HSE06 on r2SCAN geometries run on amorphous 1:1:4 indium-gallium-zinc oxide, O atom (bonded to 1 Ga and 2 Zn; 2.69 Å from the defect) at an O vacancy (charge 0; the missing O was bonded to 1 In and 3 Zn; nearest metals Zn at 1.5 Å, Zn at 1.7 Å, Zn at 1.8 Å, In at 2.3 Å and Zn at 3.3 Å) (remark: such values missed their lab check; a learned potential made the glass) finished: ¹⁷O quadrupole coupling constant (C_Q) = 5.22 MHz
transition-state theory on HSE06-D3(BJ)//r2SCAN+rVV10 run on a-SiO2 slab with 4.1 surface OH per nm², reaction O-[C5H13O2Si]* + Hf(MeCp)2Me(OMe) → O-Hf(MeCp)2(OMe)* + [C5H13O2Si]Me (Hf(MeCp)2Me(OMe) = methoxo(methyl)bis(methylcyclopentadienyl)hafnium) at a full inhibitor layer of trimethoxy(propyl)silane (bound by Si(nPr)(OMe)3 + H* → SiC5H13O2* + CH4O; 2.8 per nm²), 1.45 nm² slab cell, gas phase at 10 Pa (remark: not checked against measurements; from a constrained structure, not a true saddle; one patch of a glass that a learned potential made; the slab has a lower form; with estimated vibrations) finished: Arrhenius activation energy of the reaction from the adsorbed state at 250 °C = 4.07 eV, decadic logarithm of the rate coefficient in s⁻¹ for reaction out of the adsorbed state at 250 °C = -28.1, log10 of the probability of reaction per gas-surface collision at 250 °C = -40.7
scalar-relativistic r2SCAN run on Cl–Cu pair (neutral atoms, isolated), lowest-energy electronic solution found, classical scattering integral over the repulsive part of the pair potential, Cu impact on Cl at rest, energy as E_lab (remark: not checked against measurements) finished: nuclear stopping cross-section S_n(E) at E = 279 eV = 381 eV Å², nuclear stopping cross-section S_n(E) at E = 838 eV = 692 eV Å², nuclear stopping cross-section S_n(E) at E = 2793 eV = 1240 eV Å², nuclear stopping cross-section S_n(E) at E = 8378 eV = 1770 eV Å²
ωB97M-V/SMD//B3LYP-D4 with 12 explicit outer waters run on aqueous equilibrium [MoO4]²⁻ + HF + H2O ⇌ [MoO3F(OH)(H2O)]²⁻ (remark: not checked against measurements, and ωB97M-V/SMD's mean absolute error on binding constants is 1.8 log units) finished: log K at 25 °C = -2.0, standard Gibbs free energy of reaction at 25 °C = 11.2 kJ/mol
transition-state theory on r2SCAN+rVV10 run on unpassivated MgO(100) surface, ligand transfer O* + SF4 → O-SF3* + F*, which hands F to a top Mg atom (originally bonded to 5 O), in-plane supercell area: 1.41 nm2 (remark: not checked against measurements) finished: log10 of the rate coefficient in s⁻¹ for crossing the activation barrier from the adsorbed state, 150 °C = 5.9, log10 of the rate coefficient in s⁻¹ for crossing the activation barrier from the adsorbed state, 250 °C = 7.2, log10 of the rate coefficient in s⁻¹ for crossing the activation barrier from the adsorbed state, 350 °C = 8.2
HSE06 hybrid DFT run on bixbyite In2O3 (Ia-3), Cu on In's site, on the In site with 6 O neighbours at a mean 2.18 Å, net spin 3 μB at charge +1 and 2 μB at charge 0 (remark: the spin is unsure; such values missed their lab check) finished: ħω_eff, charge state q = +1, along the +1/0 configuration coordinate = 24 meV, E_rel (q = 0, from the q = +1 geometry) = 1.04 eV, Huang–Rhys factor S for relaxation in charge state 0 from the geometry of charge state +1 = 29, ħω_eff, charge state q = 0, along the +1/0 configuration coordinate = 32 meV, emission bandwidth at 0 K for electron capture by a center of charge +1 = 0.47 eV
rev-vdW-DF2 run on adlayer of tmeda on Si-terminated NiSi2(111), 1.54 nm² cell, tmeda: tetramethylethylenediamine (remark: lies above a mixture of thinner and denser layers in rev-vdW-DF2) finished: Φ at 2.0 adsorbates per nm² = 2.93 eV, average Bader charge per adsorbate at a coverage of 2.0 nm⁻² = -0.05 e
DD-PBE0 on HSE06 geometries run on orthorhombic disilicon dinitride oxide (#36), H_i-B_Si pair, charge -1, spin 1/2, about C1 symmetry, nucleus: H with 2 O at 2.29 to 2.49 Å and 2 N at 2.59 to 2.63 Å, part of the defect and with the most spin (remark: this charge is never the stable one) finished: isotropic hyperfine constant a of the ¹H nucleus = 1416 MHz, electron–nuclear dipolar coupling A_dip of ¹H (A∥ = A_iso + 2A_dip) = -1.66 MHz, N↑ − N↓ in the atom's Voronoi cell = 0.858 electrons
transition-state theory on rev-vdW-DF2//r2SCAN+rVV10 (no better than guessing on published processes) run on bare Ru(0001) versus 4H-SiC(0001), with one H on each top Si atom, initial uptake of bis(cyclopentadienyl)ruthenium with no inhibitor, gas-phase precursor at a pressure of 10 Pa (remark: this method missed its lab check on sticking probabilities; first steps on ideal surfaces, not a film's selectivity; this approach missed its lab check on selectivity; uptake on H-terminated SiC may be too high; uptake on Ru(0001) may be too high) finished: log10 of the uptake rate on Ru(0001) over that on H-terminated SiC (150 °C) = 35.2, log10 of the uptake rate on Ru(0001) over that on H-terminated SiC (250 °C) = 29.0, log10 of the uptake rate on Ru(0001) over that on H-terminated SiC (350 °C) = 24.9
LAK on r2SCAN geometries run on amorphous 3:1:2 indium-gallium-zinc oxide, Zn atom (neighbours O at 1.86, 1.91 and 1.97 Å; nearest metal Zn at 2.72 Å; 2.33 Å from the defect) at an O vacancy (charge +2; the missing O was bonded to 1 In, 1 Ga and 2 Zn; nearest metals Zn at 2.0 Å, Zn at 2.3 Å, In at 2.6 Å, Ga at 2.6 Å and In at 3.3 Å) (remark: such values missed their lab check; a learned potential made the glass) finished: QCC C_Q for Zn-67 = 50.3 MHz, asymmetry η_Q of the quadrupole coupling tensor = 0.52
LAK on r2SCAN geometries run on amorphous Ga-Zn-O with Ga:Zn = 2:1, Ga atom (neighbours O at 1.84, 1.85, 1.88 and 1.90 Å; nearest metal Ga at 3.19 Å; 4.5 Å from the defect) at an O vacancy (charge +1; the missing O was bonded to 2 Ga and 1 Zn; nearest metals Ga at 1.5 Å, Zn at 2.3 Å, Ga at 2.4 Å, Ga at 3.0 Å and Ga at 3.1 Å) (remark: a learned potential made the glass; this form is never the stable one in HSE06) finished: site-projected s spin magnetisation (PAW sphere) = 0.003 electrons, on-site p spin magnetisation within the PAW radius = 0.003 electrons, atomic d spin population ρ_d within the PAW radius = 0.001 electrons
r2SCAN meta-GGA run on InGaZnO4 in a low-density amorphous state at 5.53 g/cm³, O atom (of a hydroxyl; neighbours Ga at 1.87 Å (which has 4 O), In at 2.22 Å (6 O); H at 0.980 Å; 0.98 Å from the defect) at interstitial H (charge +1; as a hydroxyl; nearest metals Ga at 2.4 Å, In at 2.7 Å, Ga at 2.8 Å, Zn at 2.9 Å and Ga at 2.9 Å) (remark: not checked against measurements; a learned potential made the glass; without the cell's charged background, about 0.2 eV higher per unit of positive charge; with the core hole its sign may differ) finished: initial-state O 1s core-level binding energy shift relative to the O average in the defect-free film = 0.84 eV, initial-state O 1s core-level binding energy shift relative to the same atom in the defect-free structure = 1.28 eV